Computed values

amorphous HfAl2O5, reaction Al-O + HCl → Al-Cl + H-O of one molecule with one Al-O bond, at one 1.99 Å bond picked for a low transition state, with the attacked Al bonded to 5 O, and the leaving O to 2 Al and 1 Hf at angles of 86° and 130° to the bond, before the molecule comes
functional: r2SCAN+rVV10
remark: a learned potential made the glass
net Bader charge of the aluminum atom under attack: 2.49 e
QTAIM charge of the leaving O atom: -1.51 e

I loss from SiH$_{2}$I$_{2}$* to give SiH$_{2}$I* and I* on the Si-terminated (112) facet of tetragonal-phase WSi$_{2}$ already carrying 6.4 Br adatoms per nm², slab area 1.24 × 10⁻¹⁴ cm² per cell
functional: optB88-vdW//rev-vdW-DF2
remark: the same calculation in rev-vdW-DF2 missed its lab check on clean surfaces' barriers; the surface itself rearranges; the layer rearranges into a higher form than its reference, and a lower one may exist; the layer has a lower arrangement that the search missed
activation barrier for the back reaction starting from separately adsorbed products: 1.59 eV

bare Ru(0001) surface, C atom (bonded to 2 H and 2 C; one of 2 alike) of intact adsorbed BuPO3H2, adsorption density 0.63 nm⁻²
functional: r2SCAN ΔSCF on r2SCAN+rVV10 geometries
remark: its lab check passed, but had no case like this
C 1s binding energy (referenced to the Fermi level, calibrated to one measured line): 284.50 eV

SiC (F-43m), interstitial Na at the C core of the 30° Shockley partial, Burgers vector 1/6⟨112⟩, line along ⟨110⟩, glide plane (111), core structure: glide set, with its core atoms paired along the line, one defect per 12.3 Å of line
functional: HSE06 on r2SCAN geometries
remark: the same calculation in r2SCAN missed its lab check in Si
dislocation binding energy of the defect with charge +1, positive if attractive: 4.48 eV

single Al atom adsorbed on Mg(0001)
functional: RPBE
remark: the same calculation in r2SCAN+rVV10 missed its lab check on barriers
hopping barrier along the easiest diffusion direction: 0.009 eV
exchange-mechanism migration barrier of the adatom at the surface: 0.463 eV

HfF$_{4}$(-111), reaction Hf* + F* + H2(g) → HfH* + HF(g) at a top Hf atom (originally bonded to 6 F), periodic surface cell, 1.78 nm² in area
functional: RPBE//r2SCAN+rVV10
remark: not checked against measurements
reaction energy for uptake of the ligand: 1.68 eV

m-hafnia, niobium-on-hafnium substitution adjacent to a scandium-on-hafnium substitution, charge -1, spin 1/2, about C1 symmetry, nucleus: Sc with 7 O at 2.06 to 2.31 Å, part of the defect, 3.85 Å from the atom with the most spin
functional: DD-PBE0 on HSE06 geometries
remark: not checked against measurements
C$_{Q}$(⁴⁵Sc): -8.51 MHz

yttrium and vanadium co-doped tetragonal-phase ZrO$_{2}$ (P42/nmc), at 6.25% and 6.25% of cation sites, respectively, fully relaxed Zr$_{28}$Y$_{2}$V$_{2}$O$_{64}$ supercell, one special quasi-random structure
functional: HSE06
remark: not checked against measurements; the tetragonal cell is distorted, and is tetragonal only on average
average ion-clamped dielectric constant ε$_{∞}$: 4.71

solid Cr(C9H10S)(CO)3 (C9H10S has SMILES CC1SCc2ccccc21), crystalline molecular solid of P21 symmetry, 2 formula units per primitive unit cell
functional: PBE0-D4//rev-vdW-DF2
remark: the same calculation in rev-vdW-DF2 missed its lab check on differences between like compounds
ΔE$_{sub}$ (static, no vibrations): 113.3 kJ mol⁻¹
ΔH$_{sub}$(298 K): 107.7 kJ mol⁻¹
dispersion component (D4) of the static energy of sublimation: 102.9 kJ mol⁻¹

beta-Ga2O3 (C2/m), Ni on Ga's site, octahedral Ga site, charge +1, no free-carrier scattering, 1e20 defects/cm³
functional: HSE06 (partly with r2SCAN force constants) + T-matrix and Boltzmann transport
remark: the same calculation in r2SCAN missed its lab check on dopants that give free carriers; the defect's scattering is probably a little low; the change in the bonds probably reaches beyond the atoms calculated
avg. phonon-defect scattering rate (ΔIFC only, f = 1.5 THz): 0.59 ns⁻¹
avg. phonon-defect scattering rate (ΔIFC only, f = 2 THz): 2.4 ns⁻¹
avg. phonon-defect scattering rate (ΔIFC only, f = 3 THz): 10 ns⁻¹
avg. phonon-defect scattering rate (ΔIFC only, f = 4 THz): 37 ns⁻¹
avg. phonon-defect scattering rate (ΔIFC only, f = 6 THz): 53 ns⁻¹

C (carbon) (Fd-3m), beryllium on a lattice site adjacent to sulfur on a lattice site, charge -1, spin 1/2, about Cs symmetry, nucleus: C with 3 C at 1.50 to 1.54 Å and 1 S at 1.78 Å, 1.78 Å from the atom with the most spin
functional: HSE06
smallest-magnitude principal value of the ¹³C hyperfine tensor: 154 MHz
intermediate-magnitude principal value of the ¹³C hyperfine tensor: 154 MHz
largest-magnitude principal value of the ¹³C hyperfine tensor: 183 MHz
core spin-polarisation contribution to the ¹³C Fermi contact term: -8.07 MHz

amorphous phase of In-Ga-Zn-O with 2:1:2 cation stoichiometry, H atom (neighbours In at 1.77 Å (which has 4 O), Zn at 1.97 Å (4 O), In at 2.36 Å (4 O); nearest O at 2.45 and 2.62 Å) at an O vacancy with one H 2.2 Å away (charge -1; as H on metal; the missing O was bonded to 3 In and 1 Ga; the metals nearest to the vacant site are Ga at 1.6 Å, In at 2.2 Å, In at 2.5 Å, In at 2.5 Å and Ga at 3.4 Å)
functional: LAK on r2SCAN geometries
remark: such values missed their lab check, which had only other elements; a learned potential made the glass; it may ionize in a larger cell; metals trap two of the electrons, and in HSE06 such forms are almost never as stable as charge +1
C_Q (e²qQ/h) of ²H: 0.055 MHz
asymmetry parameter of the nuclear quadrupole interaction: 0.38

α-Al2O3 (R-3c), C on Al's site next to Ca on Al's site, charge +1, spin 1/2, about C1 symmetry, nucleus: Ca with 6 O at 2.08 to 2.34 Å, part of the defect, 2.08 Å from the atom with the most spin
functional: DD-PBE0 on HSE06 geometries
remark: a lower, rearranged state exists; the isotropic part lacks core polarization
isotropic ⁴³Ca hyperfine coupling a: -18.7 MHz
anisotropic ⁴³Ca hyperfine constant b (A∥ = a + 2b): -4.47 MHz

O vacancy near the interface of orthorhombic HfO$_{2}$(100) on amorphous SiO$_{2}$, 1.8 Å into the orthorhombic HfO2 from interface 1, at a site bonded to 3 Hf, Fermi level at the VBM of orthorhombic HfO2, against O2 molecules
functional: r2SCAN
remark: one site in one model; the defect moves or rebonds away from this site; not checked against measurements
defect formation energy in charge state +2: -1.61 eV

amorphous phase of In-Ga-Zn-O with 1:3:2 cation stoichiometry, O atom (bonded to 1 Ga and 2 Zn; 3.07 Å from the defect) at an O vacancy (charge 0; the missing O was bonded to 2 Ga and 1 Zn; nearest metals Ga at 1.5 Å, Ga at 1.5 Å, Zn at 2.0 Å, Ga at 2.9 Å and Zn at 3.5 Å)
functional: r2SCAN
remark: such values missed their lab check; a learned potential made the glass
electric quadrupole coupling constant C_Q of the O-17 nucleus: 4.51 MHz
asymmetry parameter of the nuclear quadrupole interaction: 0.57

diamond cubic Si (Fd-3m), Bi on Si's site next to C on Si's site, net spin 1 μB at charge 0 and 0 μB at charge -1
functional: HISS
remark: such values missed their lab check
vertical electron photoionization energy of the defect in charge state -1: 0.30 eV
vertical emission energy for radiative hole capture at charge state -1: 1.13 eV

hexagonal wurtzite-phase CdS, space group P6₃mc (No. 186), with In on 6.25% of the Cd sites (1.2×10^21 cm^-3), ordered neutral dopants, r2SCAN+rVV10 lattice parameters of the pristine host, spin-orbit coupling neglected
functional: LAK on r2SCAN geometries
remark: not checked against measurements; the Fermi level is uncertain
E$_{F}$ − E$_{CBM}$: 1.185 eV

ZnF2(110), ligand transfer F* + Zn(CH3)2 → CH3* + ZnF(CH3), which hands CH3 to a top Zn atom (originally bonded to 5 F), 1.65 nm² cell
functional: r2SCAN+rVV10
remark: not checked against measurements
reactant adsorption energy before reaction (negative means binding): -0.85 eV
energy of the separated products relative to the separated reactants: 1.15 eV
final-state energy before desorption, relative to the separated reactants: -0.79 eV
energy to desorb the gaseous product: 1.94 eV
energy of reaction from isolated reactants to desorbed products, with the surface in its most stable structure found: 1.02 eV

α-cristobalite SiO2(101) with 4.9 single silanols per nm², band of the bend of OH bonded to Hf (2 modes per cell) at the reacting site before the step Hf-O-H* + Ti(OMe)4 → Hf-O-Ti(OMe)3* + MeOH (earlier: HfCl4 binds at O-H and loses Cl as HCl, then H2O replaces the grafted group's Cl with OH, releasing HCl (three times)), 1.6 nm² cell
functional: rev-vdW-DF2
remark: such values missed their lab check in r2SCAN+rVV10; less sure, as it couples to atoms that were held
harmonic vibrational frequency (intensity-weighted average): 636 1/cm

AlH(CH3)2 adsorbed on Al/Ni-terminated NiAl(110) precovered with 3.2 PF3 per nm², 0.94 nm² cell
functional: rev-vdW-DF2
closest Al(ads)–Ni(surf) contact: 2.52 Å
shortest bond between an Al atom of the adsorbate and an Al atom of the surface: 2.95 Å
closest H(ads)–Ni(surf) contact: 1.55 Å
intramolecular Al–C bond length of the adsorbed species: 1.98 Å
intramolecular Al–H bond length of the adsorbed species: 1.88 Å

wurtzite gallium(III) nitride (P6$_{3}$mc), scandium-on-gallium substitution adjacent to an interstitial hydrogen atom, charge -1, atom: Sc with 1 H at 1.86 Å and 4 N at 2.08 to 2.14 Å, part of the defect
functional: PBEsol ΔSCF on r2SCAN geometries
remark: such values missed their lab check, which had only other elements
Sc 2p core-level binding energy shift relative to substitutional Sc on the Ga site in charge state 0: -0.72 eV

atomic Cl adsorbed on Al/Co-terminated CoAl(110) precovered with 7.7 Cl per nm², slab area 0.91 × 10⁻¹⁴ cm² per cell
functional: rev-vdW-DF2
closest Cl(ads)–Co(surf) contact: 2.32 Å
closest Cl(ads)–Al(surf) contact: 2.51 Å

ZnInGaO$_{4}$ (indium gallium zinc oxide) (R3m), interstitial boron atom, ordered approximant, 1e20 defects/cc, each with charge +3, excl. free-carrier scattering, directional avg.
functional: HSE06 (partly with r2SCAN force constants) + T-matrix and Boltzmann transport
remark: the same calculation in r2SCAN missed its lab check on dopants that give free carriers; the defect's scattering is probably a little low; the real, disordered material conducts heat much less well
lattice contribution to the thermal conductivity at 200 K: 20.8 W/(m K)
lattice contribution to the thermal conductivity at 400 K: 11.1 W/(m K)
lattice contribution to the thermal conductivity at 600 K: 7.81 W/(m K)

wurtzite aluminum nitride (P6$_{3}$mc), germanium-on-aluminum substitution adjacent to a lithium-on-aluminum substitution, ground-state structure at each charge state q
functional: DD-r2SCAN
remark: not checked against measurements
relaxation volume in charge state 0: 3.5 Å³
dE_f/dε for biaxial strain in the (001) plane, tension positive, q = 0: -108 meV/%
minimum ∂E$_{form}$/∂ε over orientations, uniaxial tension along [100] with lateral relaxation, charge state 0: -40 meV/%
maximum ∂E$_{form}$/∂ε over orientations, uniaxial tension along [100] with lateral relaxation, charge state 0: -38 meV/%

pristine Ir(111), band of the antisymmetric Pt-C stretch of CH3 bonded to Pt (2 modes per cell) at the reacting site after the step Pt(MeCp)Me3 → C9H15Pt* + H* (Pt(MeCp)Me3 dissociates at a C-H bond of the ring's methyl), computational cell 1.0 nm² in area
functional: r2SCAN+rVV10
remark: not checked against measurements; the product may have lower forms
integrated IR absorption intensity per cell, polarised along the surface normal: 3.0 km/mol

polar-oriented Al$_{0.25}$Ga$_{0.75}$N with Si$_{3}$N$_{4}$ overlayers, Si atom (bonded to 4 N at 1.73 to 1.80 Å; 1.8 Å from the defect's centre; 1.2 Å into the amorphous Si3N4 from the interface at the N face (000-1) of Al0.25Ga0.75N) at an N dangling bond (backed by two Ga and one Al) (charge +1; 0.6 Å into the Al0.25Ga0.75N from the interface at the N face (000-1) of Al0.25Ga0.75N) in a stack
functional: HSE06 ΔSCF
remark: atoms' shifts narrowly missed their lab check; one small model of the interface; the defect has rebonded away from its first site; the frozen core made Si's shifts 12% too large in test molecules
XPS binding-energy shift of Si 2p from the same atom's defect-free value: 0.72 eV

amorphous phase of In-Ga-Zn-O with 5:1:6 cation stoichiometry, Zn atom (bonded to 4 O; 2.40 Å from the defect) at interstitial H (charge -1; as a hydroxyl; nearest metals Zn at 2.3 Å, Zn at 2.4 Å, Zn at 2.5 Å, In at 2.5 Å and Zn at 2.8 Å)
functional: r2SCAN
remark: not checked against measurements; a learned potential made the glass; it may ionize in a larger cell; metals trap two of the electrons, and in HSE06 such forms are almost never as stable as charge +1; without the cell's charged background, about 0.2 eV higher per unit of positive charge; with the core hole its sign may differ
Zn 1s binding energy shift without final-state effects, relative to the Zn average in the defect-free film: -0.25 eV
Zn 1s binding energy shift in the initial-state approximation, relative to the same atom without the defect: -0.34 eV

amorphous ternary oxide containing indium and gallium in a mole ratio of 1 to 1, Ga atom (bonded to 5 O at 1.87 to 2.02 Å), defect-free, melt-quenched sample 5
functional: r2SCAN with semicore states
remark: such values missed their lab check; a learned potential made the glass
⁷¹Ga quadrupole coupling constant (C_Q): -15.6 MHz

gas-phase dissociation ScCl2(NMe2) → ScCl(NMe2) + Cl
functional: ωB97M-V//ωB97X-D3(BJ)
remark: not checked against measurements
bond dissociation energy at 0 K: 5.39 eV

clean Si(001)-2×1, with its top two layers of Ge, reaction SiH4(g) → SiH3* + H* (dissociative adsorption) at the two atoms of one dimer (bare Ge and bare Ge), 2.36 nm² cell
functional: transition-state theory on rev-vdW-DF2//r2SCAN+rVV10
remark: r2SCAN+rVV10 missed its lab check on barriers
log₁₀ of the first-order rate constant for reaction from the adsorbed state, in s⁻¹, at 400 °C: 5.9
log₁₀ of the first-order rate constant for reaction from the adsorbed state, in s⁻¹, at 600 °C: 7.3

gaseous Al2(C17H32N3)2(OMe)2(Me)2 in the saturated vapor over solid Al2(C17H32N3)2(OMe)2(Me)2 (C17H32N3 has SMILES CCN(CC)C(=NC1CCCCC1)[N-]C1CCCCC1), molecular solid crystallizing in C2/c, primitive cell containing 2 formula units
functional: r2SCAN-D4//rev-vdW-DF2
remark: the same calculation in rev-vdW-DF2 missed its lab check on differences between like compounds; melting and decomposition are ignored; this method overstates metal-organics' vapor pressures, on average over tenfold
mole fraction in the saturated vapor at a total pressure of 1 Torr: 0.16

gaseous GeHBr2, name: dibromogermyl radical
functional: binary-encounter-Bethe (BEB) theory on G0W0 levels//ωB97X-D3(BJ)
remark: not checked against measurements
peak position of the electron-impact ionization cross section: 58 eV